Calculated properties

| crystal | system | method | remark | result |
|---|---|---|---|---|
| the aqueous cleavage of the Si-O bond of SiF3-OAl(OH)2(H2O) (a cluster model of a silicate of Al) by water (helped by H3PO4) | 3 further explicit waters, etchant at 1 mol/L, associative path | ωB97M-V/SMD//B3LYP-D4 | this method missed its lab check; includes the metal's uptake of water; the metal may hold too few waters; forms with a further bridge, which can be much lower, were left out | electronic energy of the entrance-channel complex relative to the separated-reactant asymptote -112.6 kJ mol⁻¹; relative electronic energy of TS1 (Si–O formation and H transfer, separated reactants set to zero) -93.5 kJ mol⁻¹; electronic energy of intermediate 1 (adduct) referenced to the infinitely separated reactants -122.5 kJ mol⁻¹; electronic energy of the second transition state relative to the separated reactants, Si-O forms and H transfer -76.4 kJ mol⁻¹; ΔEel(separated reactants → adduct IM2) -125.7 kJ mol⁻¹; TS3 electronic energy (H transfer, vs. free reactants) -115.3 kJ mol⁻¹ |
| Si–O bond cleavage in Si(OSiH3)F2-OSiH3 (a cluster model of SiO2) by H3PO4 in aqueous solution | associative pathway, 4 additional explicit waters, etchant concentration 1 mol/L | ωB97M-V/SMD//B3LYP-D4 | this method missed its lab check | electronic energy of the entrance-channel complex relative to the separated-reactant asymptote -38.0 kJ mol⁻¹; ΔE_elec of TS1 (Si-O formation) vs. separated reactants -26.6 kJ mol⁻¹; electronic energy of intermediate 1 (adduct) referenced to the infinitely separated reactants -47.5 kJ mol⁻¹; Eel(TS2, H transfer) − Eel(separated reactants) -21.3 kJ mol⁻¹; ΔEel(separated reactants → adduct IM2) -24.9 kJ mol⁻¹; electronic energy of the third transition state (Si–O bond breaking) with respect to the separated reactants -13.4 kJ mol⁻¹ |
| wet-etch step in which aqueous F⁻ with NH4⁺ cleaves the Si-Si bond of SiH(SiH3)(OH)-SiH3 (cluster model of Si) | 3 additional explicit water molecules, 1 M preassociated etchant, associative pathway | ωB97M-V/SMD//B3LYP-D4 | this method missed its lab check | electronic energy of the entrance-channel complex relative to the separated-reactant asymptote -47.1 kJ mol⁻¹; ΔE_elec of TS1 (Si-F formation) vs. separated reactants -28.2 kJ mol⁻¹; electronic energy of intermediate 1 (adduct) referenced to the infinitely separated reactants -31.8 kJ mol⁻¹; electronic energy of the second transition state (Si–Si bond breaking) with respect to the isolated reactants -2.9 kJ mol⁻¹; relative electronic energy of the second intermediate (bond cleaved, new group at the center, separated reactants set to zero) -6.2 kJ mol⁻¹; TS3 electronic energy (H transfer, vs. free reactants) 0.9 kJ mol⁻¹ |
| the aqueous oxidation of the Al-Sb bond of AlCl2(H2O)-SbH2 (a cluster model of AlSb) by Br2 | 3 further explicit waters, etchant at 1 mol/L, one-step oxidation | ωB97M-V/SMD//B3LYP-D4 | this method missed its lab check; includes the metal's uptake of water; the metal may hold too few waters | electronic energy of the entrance-channel complex relative to the separated-reactant asymptote -63.2 kJ mol⁻¹; product complex (PC) electronic energy relative to infinitely separated reactants -428.0 kJ mol⁻¹ |
| the aqueous cleavage of the Si-C bond of Si(OH)3-CF3 (a cluster model of a low-k film, as made or after a plasma) by F⁻ | 3 further explicit waters, etchant at 1 mol/L, associative path | ωB97M-V/SMD//B3LYP-D4 | this method missed its lab check | electronic energy of the entrance-channel complex relative to the separated-reactant asymptote -72.9 kJ mol⁻¹; ΔE_elec of TS1 (Si-F formation) vs. separated reactants -67.0 kJ mol⁻¹; E_elec rel. to isolated reactants (INT, adduct) -103.7 kJ mol⁻¹; electronic energy of TS2 (Si-C bond cleavage and H transfer) relative to the separated reactants -30.9 kJ mol⁻¹; product complex (PC) electronic energy relative to infinitely separated reactants -162.5 kJ mol⁻¹ |
| Si–N bond cleavage in the silicon nitride cluster model Si(NH2)(OH)2-N(SiH3)2 by two HF molecules in aqueous solution | 3 additional explicit water molecules, 1 M preassociated etchant, associative pathway | ωB97M-V/SMD//B3LYP-D4 | this method missed its lab check | electronic energy of the entrance-channel complex relative to the separated-reactant asymptote -80.3 kJ mol⁻¹; ΔE_elec of TS1 (Si-F formation) vs. separated reactants -61.5 kJ mol⁻¹; electronic energy of intermediate 1 (adduct) referenced to the infinitely separated reactants -108.9 kJ mol⁻¹; electronic energy of the second transition state relative to the separated reactants, Si-F forms and H transfer -80.9 kJ mol⁻¹; ΔEel(separated reactants → adduct IM2) -106.4 kJ mol⁻¹; ΔE_elec of the third TS (2 H transfers) relative to the isolated reactants -96.2 kJ mol⁻¹ |
| neutral Hf–O bond hydrolysis in Hf(OH)3–OHf(OH)3 (HfO2 cluster model) in water | hydrolysis in pure water, 2 additional explicit water molecules | ωB97M-V/SMD//B3LYP-D4 | this method missed its lab check; includes the metal's uptake of water; the metal may hold too few waters; forms with a further bridge, which can be much lower, were left out | electronic energy of the entrance-channel complex relative to the separated-reactant asymptote -148.3 kJ mol⁻¹; electronic energy of the Hf–O bond-breaking TS with respect to the isolated reactants -92.8 kJ mol⁻¹; product complex (PC) electronic energy relative to infinitely separated reactants -94.0 kJ mol⁻¹ |
| aqueous cleavage of the Si-O bond of Si(CH2OH)(OH)2-OSiH3 (a cluster model of a low-k film or a silane's monolayer) by F⁻ | associative pathway, 3 additional explicit waters, etchant concentration 1 mol/L | ωB97M-V/SMD//B3LYP-D4 | this method missed its lab check | electronic energy of the entrance-channel complex relative to the separated-reactant asymptote -64.5 kJ mol⁻¹; ΔE_elec of TS1 (Si-F formation) vs. separated reactants -54.3 kJ mol⁻¹; E_elec rel. to isolated reactants (INT, adduct) -67.6 kJ mol⁻¹; electronic energy change from the isolated reactants to transition state 2 (Si-O bond dissociation) -30.7 kJ mol⁻¹; product complex (PC) electronic energy relative to infinitely separated reactants -45.6 kJ mol⁻¹ |
| breaking of the Ti-O bond in a cluster model of TiO2, Ti(OH)F2-OTi(OH)3, by HF with H3O⁺ participation in the aqueous phase | via initial addition of the incoming ligand to the metal, 1 M etchant as a preformed complex, 3 added explicit waters | ωB97M-V/SMD//B3LYP-D4 | this method missed its lab check; includes the metal's uptake of water; the metal may hold too few waters; forms with a further bridge, which can be much lower, were left out | electronic energy of the entrance-channel complex relative to the separated-reactant asymptote -144.4 kJ mol⁻¹; relative electronic energy of TS1 (Ti–F formation and H transfer, separated reactants set to zero) -106.2 kJ mol⁻¹; ΔEel(INT1, bond intact, new non-aqua ligand on the metal) vs. separated reactants -176.4 kJ mol⁻¹; electronic energy change from the isolated reactants to transition state 2 (2 transfers of hydrogen) -117.7 kJ mol⁻¹; electronic energy of the second intermediate (bond intact, new non-water ligand on the metal) relative to separated reactants -165.9 kJ mol⁻¹; electronic energy of the third transition state (Ti–O bond breaking) with respect to the separated reactants -114.2 kJ mol⁻¹ |
| the aqueous cleavage of the Si-C bond of Si(OH)2-CH2 in the ring Si(OH)2CH2(SiH2CH2) (a cluster model of SiC or SiCO) by F⁻ | 3 further explicit waters, etchant at 1 mol/L, associative path | ωB97M-V/SMD//B3LYP-D4 | this method missed its lab check | electronic energy of the entrance-channel complex relative to the separated-reactant asymptote -57.7 kJ mol⁻¹; ΔE_elec of TS1 (Si-F formation) vs. separated reactants -23.5 kJ mol⁻¹; E_elec rel. to isolated reactants (INT, adduct) -40.1 kJ mol⁻¹; electronic energy of TS2 (Si-C bond cleavage and H transfer) relative to the separated reactants -9.3 kJ mol⁻¹; product complex (PC) electronic energy relative to infinitely separated reactants -203.4 kJ mol⁻¹ |
| Hf–N bond breaking by HF(aq) aided by H3O⁺(aq) at an oxidized hafnium nitride surface (cluster model: HfF3-NHHf(OH)3) | via initial addition of the incoming ligand to the metal, 1 M etchant as a preformed complex, 3 added explicit waters | ωB97M-V/SMD//B3LYP-D4 | this method missed its lab check; includes the metal's uptake of water; the metal may hold too few waters; forms with a further bridge, which can be much lower, were left out | electronic energy of the entrance-channel complex relative to the separated-reactant asymptote -320.2 kJ mol⁻¹; ΔE_elec of TS1 (Hf-F formation) vs. separated reactants -304.2 kJ mol⁻¹; reaction intermediate electronic energy (bond not yet cleaved, incoming non-water group coordinated to the metal, zero at infinitely separated reactants) -363.3 kJ mol⁻¹; electronic energy change from the isolated reactants to transition state 2 (Hf-N bond dissociation) -303.1 kJ mol⁻¹; product complex (PC) electronic energy relative to infinitely separated reactants -432.0 kJ mol⁻¹ |
| cleavage of the Si–Ge bond by aqueous F⁻ in the SiH2(GeH3)-GeH3 cluster model of SiGe | 1 extra explicit H2O, 1 M etchant, associative mechanism | ωB97M-V/SMD//B3LYP-D4 | this method missed its lab check; with so few waters the separated reactants lie too high, so the etchant seems too reactive | electronic energy of the entrance-channel complex relative to the separated-reactant asymptote -11.5 kJ mol⁻¹; ΔE_elec of TS1 (Si-F formation) vs. separated reactants -13.4 kJ mol⁻¹; electronic energy of intermediate 1 (adduct) referenced to the infinitely separated reactants -35.4 kJ mol⁻¹; relative electronic energy of the second intermediate (bond cleaved, new group at the center, separated reactants set to zero) -11.3 kJ mol⁻¹; electronic energy of the third intermediate relative to the separated reactants, with the bond broken and a new group on the center -13.5 kJ mol⁻¹; electronic energy of the 4th TS (H is transferred) minus the sum of the electronic energies of the isolated reactants 7.3 kJ mol⁻¹ |
| Si-C bond cleavage of the SiF3-CH2NH2 cluster by the OH⁻ anion in aqueous solution (pristine or plasma-exposed low-k film model) | associative pathway, 3 additional explicit waters, etchant concentration 1 mol/L | ωB97M-V/SMD//B3LYP-D4 | this method missed its lab check | electronic energy of the entrance-channel complex relative to the separated-reactant asymptote -30.2 kJ mol⁻¹; relative electronic energy of TS1 (Si–O formation and H transfer, separated reactants set to zero) -24.0 kJ mol⁻¹; electronic energy of intermediate 1 (adduct) referenced to the infinitely separated reactants -147.5 kJ mol⁻¹; electronic energy of the second transition state relative to the separated reactants, Si-O forms and H transfer -97.7 kJ mol⁻¹; ΔEel(separated reactants → adduct IM2) -148.9 kJ mol⁻¹; electronic energy change from the separated reactants to the third transition state, in which the Si–C bond is cleaved and H is transferred -43.6 kJ mol⁻¹ |
| reaction In(OH)2(H2O)-OIn(OH)2(H2O) + HO2⁻ (aq, In-O cleavage, anion O-O bond kept, In2O3 cluster model) | 3 additional explicit waters, etchant concentration 1 mol/L, via initial coordination of the entering group to the metal | ωB97M-V/SMD//B3LYP-D4 | this method missed its lab check; includes the metal's uptake of water; the metal may hold too few waters; forms with a further bridge, which can be much lower, were left out | electronic energy of the entrance-channel complex relative to the separated-reactant asymptote -151.2 kJ mol⁻¹; Eel(TS2, H transfer) − Eel(separated reactants) -132.0 kJ mol⁻¹ |
| aqueous oxidation of the Si-H bond of Si-H at a corner of a ten-atom cage cut from silicon and capped with H, as on a (111) face (a cluster model of silicon) by ClO⁻ | stepwise oxidation mechanism, 3 additional explicit waters, etchant concentration 1 mol/L | ωB97M-V/SMD//B3LYP-D4 | this method missed its lab check | electronic energy of the entrance-channel complex relative to the separated-reactant asymptote -37.6 kJ mol⁻¹; ΔE_elec of TS1 (Si-O formation) vs. separated reactants -11.6 kJ mol⁻¹; E_elec rel. to isolated reactants (INT, adduct) -21.2 kJ mol⁻¹; electronic energy of the second transition state relative to the separated reactants (H-O forms, Si-H breaks and O-Cl breaks) 33.4 kJ/mol; product complex (PC) electronic energy relative to infinitely separated reactants -440.8 kJ mol⁻¹ |
| H3PO4-aided aqueous reaction of water with the SiGe model cluster Ge(SiH3)3-SiH3 that breaks the Ge–Si bond | explicit solvation by 3 extra waters, 1 molar etchant, direct channel, not via an adduct | ωB97M-V/SMD//B3LYP-D4 | this method missed its lab check | electronic energy of the entrance-channel complex relative to the separated-reactant asymptote -28.3 kJ mol⁻¹; ΔEel of the TS relative to the separated reactants, concerted Ge-O formation, Ge-Si breaking and H transfer 154.1 kJ mol⁻¹; product complex (PC) electronic energy relative to infinitely separated reactants -1.8 kJ mol⁻¹ |
| splitting of the Ge-Ge bond by aqueous F⁻ in the GeH2(GeH3)-GeH3 cluster representing germanium | explicit solvation by 2 extra waters, 1 molar etchant, direct channel, not via an adduct | ωB97M-V/SMD//B3LYP-D4 | this method missed its lab check | electronic energy of the entrance-channel complex relative to the separated-reactant asymptote -19.2 kJ mol⁻¹; electronic energy of the first intermediate relative to the separated reactants (with the bond broken and a new group on the center) 69.3 kJ/mol; relative electronic energy of the second intermediate (bond cleaved, new group at the center, separated reactants set to zero) 72.3 kJ mol⁻¹; TS3 electronic energy (H transfer, vs. free reactants) 101.6 kJ mol⁻¹; product complex (PC) electronic energy relative to infinitely separated reactants 11.4 kJ mol⁻¹ |
| H3O⁺-promoted hydrolysis in water of the Ga-O bond in Ga(OH)2(H2O)-OSi(OH)3, a cluster model of gallium silicate | explicit solvation by 3 extra waters, 1 molar etchant, hydrolytic mechanism | ωB97M-V/SMD//B3LYP-D4 | this method missed its lab check; includes the metal's uptake of water; the metal may hold too few waters; forms with a further bridge, which can be much lower, were left out | electronic energy of the entrance-channel complex relative to the separated-reactant asymptote -94.1 kJ mol⁻¹; product complex (PC) electronic energy relative to infinitely separated reactants -82.7 kJ mol⁻¹ |
| aqueous-phase reaction of OH⁻/N(CH3)4⁺ with the low-k OSG model cluster Si(OSiH3)2(OH)–CH3 that breaks the Si–C bond | 3 additional explicit water molecules, 1 M preassociated etchant, associative pathway | ωB97M-V/SMD//B3LYP-D4 | this method missed its lab check | electronic energy of the entrance-channel complex relative to the separated-reactant asymptote -88.1 kJ mol⁻¹; ΔE_elec of TS1 (Si-O formation) vs. separated reactants -26.1 kJ mol⁻¹; E_elec rel. to isolated reactants (INT, adduct) -58.2 kJ mol⁻¹; electronic energy of TS2 (Si-C bond cleavage and H transfer) relative to the separated reactants 51.2 kJ mol⁻¹; product complex (PC) electronic energy relative to infinitely separated reactants -170.9 kJ mol⁻¹ |
| reaction of aqueous OH⁻ and N(CH3)4⁺ with Si(SiH3)F2-H that breaks its Si-H bond (a cluster representing silicon) | 3 additional explicit water molecules, 1 M preassociated etchant, associative pathway | ωB97M-V/SMD//B3LYP-D4 | this method missed its lab check | electronic energy of the entrance-channel complex relative to the separated-reactant asymptote -21.7 kJ mol⁻¹; electronic energy of intermediate 1 (adduct) referenced to the infinitely separated reactants -134.1 kJ mol⁻¹; relative electronic energy of the second intermediate (bond cleaved, new group at the center, separated reactants set to zero) -50.6 kJ mol⁻¹; ΔE_elec of the third TS (2 H transfers) relative to the isolated reactants -39.4 kJ mol⁻¹; product complex (PC) electronic energy relative to infinitely separated reactants -197.6 kJ mol⁻¹ |
| Si–Si acid hydrolysis of SiH(SiH3)F-SiH3 (silicon cluster model, aqueous, with H3O⁺) | associative pathway, 3 additional explicit waters, etchant concentration 1 mol/L | ωB97M-V/SMD//B3LYP-D4 | this method missed its lab check; probably too high, as the hydronium must stay beside the bond | electronic energy of the entrance-channel complex relative to the separated-reactant asymptote -22.4 kJ mol⁻¹; E_elec rel. to isolated reactants (INT, adduct) -2.1 kJ mol⁻¹; TS2 electronic energy relative to separated reactants (Si-Si bond breaking, 2 H transfers) 87.4 kJ mol⁻¹; product complex (PC) electronic energy relative to infinitely separated reactants -111.0 kJ mol⁻¹ |
| NH3-aided aqueous reaction of water with the SiGe model cluster SiH(GeH3)(OH)-GeH3 that breaks the Si–Ge bond | associative pathway, 3 additional explicit waters, etchant concentration 1 mol/L | ωB97M-V/SMD//B3LYP-D4 | this method missed its lab check | electronic energy of the entrance-channel complex relative to the separated-reactant asymptote -44.5 kJ mol⁻¹; relative electronic energy of TS1 (Si–O formation and H transfer, separated reactants set to zero) -5.4 kJ mol⁻¹; electronic energy of intermediate 1 (adduct) referenced to the infinitely separated reactants -27.6 kJ mol⁻¹; electronic energy change from the isolated reactants to transition state 2 (Si-Ge bond dissociation) -24.7 kJ mol⁻¹; relative electronic energy of the second intermediate (bond cleaved, new group at the center, separated reactants set to zero) -57.9 kJ mol⁻¹; TS3 electronic energy (H transfer, vs. free reactants) -29.1 kJ mol⁻¹ |
| Si-N cleavage reaction in the SiN_x wet etch by aqueous H3PO4 (model cluster Si(NH2)3-NH2) | associative pathway, 2 additional explicit waters, etchant concentration 1 mol/L | ωB97M-V/SMD//B3LYP-D4 | this method missed its lab check | electronic energy of the entrance-channel complex relative to the separated-reactant asymptote -85.8 kJ mol⁻¹; relative electronic energy of TS1 (Si–O formation and H transfer, separated reactants set to zero) -66.5 kJ mol⁻¹; E_elec rel. to isolated reactants (INT, adduct) -169.5 kJ mol⁻¹; electronic energy change from the isolated reactants to transition state 2 (Si-N bond dissociation) -105.1 kJ mol⁻¹; product complex (PC) electronic energy relative to infinitely separated reactants -216.7 kJ mol⁻¹ |
| H3PO4-assisted hydrolysis of the Si-O bond of SiF3-OH in aqueous solution | associative pathway, 3 additional explicit waters, etchant concentration 1 mol/L | ωB97M-V/SMD//B3LYP-D4 | this method missed its lab check | electronic energy of the entrance-channel complex relative to the separated-reactant asymptote -41.2 kJ mol⁻¹; ΔE_elec of TS1 (Si-O formation) vs. separated reactants -26.1 kJ mol⁻¹; electronic energy of intermediate 1 (adduct) referenced to the infinitely separated reactants -47.9 kJ mol⁻¹; electronic energy change from the isolated reactants to transition state 2 (2 transfers of hydrogen) -37.8 kJ mol⁻¹; ΔEel(separated reactants → adduct IM2) -59.6 kJ mol⁻¹; electronic energy change from the isolated reactants to intermediate 3 (adduct) -48.7 kJ mol⁻¹ |